DFT results

PdPtFeTa (space group I-4m2), (001) biaxial strain, ε = +2% by PBEsol → minimum optical phonon frequency ω_min at the Γ point (imaginary modes negative) 121.0 cm-1
Pt2Co5Mn (space group I4/mmm) by r2SCAN → total magnetic moment per atom 1.8 μB per atom